formula; case; method; remark; E_surf (mean of both faces, relative to the crystal and free HF and H2O at 0 K) [J m⁻²]; E_rel w.r.t. bulk monoclinic P21/c, HF(g) and H2O(g) at 0 K [meV per cation]; surface reaction energy for HF on the bare film, per O swapped for 2 F with H2O eliminated (negative if downhill) [eV]; change in ionization potential relative to the bare film (from the bulk VBM, averaged over both surfaces) [eV]
unsupported 6-cation-layer HfO2 (010) slab cleaved from the monoclinic P21/c phase; 2 O replaced by 2 F apiece on each surface per 26 Å² cell; one-shot HSE06 on r2SCAN+rVV10 orbitals and geometries; not checked against measurements; -1.06; -289.9; -2.048; 0.83